Task: estimate the r²SCAN on HSE06 geometries result for the B_Si-C_N complex in β-silicon nitride (charge -1, spin 1/2, on the N site with 3 Si at a mean 1.73 Å, about Cs symmetry, nucleus: N with 1 B at 1.62 Å and 2 Si at 1.71 to 1.72 Å, 2.65 Å from the atom with the most spin, mean of 2 alike) (remark: in a test radical the isotropic part was over 25% off the all-electron value).
Answer: isotropic ¹⁴N hfcc 7.82 MHz and ¹⁴N anisotropic hyperfine constant b (A∥ = a + 2b) 1.23 MHz

Task: estimate the r²SCAN on HSE06 geometries result for the F_N-V_Ga complex in wurtzite gallium nitride (charge +1, spin 1, about Cs symmetry, nucleus: N with 3 Ga at 1.92 to 1.93 Å, with the most spin, mean of 2 alike) (remark: the ground state is unsure; in a test radical the isotropic part was over 25% off the all-electron value).
Answer: isotropic ¹⁴N hfcc 29.0 MHz and ¹⁴N anisotropic hyperfine constant b (A∥ = a + 2b) 17.8 MHz

Task: estimate the HSE06 result for As_N in wurtzite aluminum nitride in P6₃mc, #186 (charge +1, spin 1/2, about C3v symmetry, nucleus: N with 4 Al at 1.85 to 1.90 Å, 3.1 Å from the atom with the most spin, mean of 3 alike).
Answer: isotropic ¹⁴N hfcc 8.37 MHz, ¹⁴N anisotropic hyperfine constant b (A∥ = a + 2b) 3.61 MHz, quadrupolar coupling constant CQ for nitrogen-14 0.26 MHz, quadrupole asymmetry parameter 0.49, atomic spin population (Voronoi partitioning) 0.067 electrons and site-projected net spin of s character (PAW sphere) 0.004 electrons